DFT results

- ordered Hf0.5Zr0.5O2 (space group Pc, monoclinic), fluorine dopant on an oxygen site next to a tungsten dopant on a hafnium site, polar orthorhombic phase, Hf and Zr in alternate (001) planes, charge +1, spin 1, on the O site with 2 Hf and 1 Zr at a mean 2.11 Å, about C1 symmetry, nucleus: W with 6 O at 2.02 to 2.22 Å and 1 F at 2.14 Å, part of the defect and with the most spin: HSE06 (remark: transition-metal guests' couplings missed their lab check; the orbital term is left out, and may be large; the isotropic part lacks core polarization; in a test radical the isotropic part was over 25% off the all-electron value) axial hyperfine parameter b for ¹⁸³W (with A∥ = a + 2b) 9.52 MHz